Computed values

At the r²SCAN level, Y4MgCo in F-43m shows a largest local moment of 0.78 μB, a J$_s$ of 0.00 T, an absolute spin polarisation at the Fermi level of 0.00 % and an energy gain of the FM state over the most stable alternative spin configuration of -7 meV per magnetic atom.

According to r²SCAN, Pt$_2$TiMg in #123 (remark: the magnetic order is undecided) has a largest local moment of 0.57 μB, a J$_s$ of 0.00 T, an absolute spin polarisation at the Fermi level of 0.00 % and an energy gain of the FM state over the most stable alternative spin configuration of -4 meV per magnetic atom.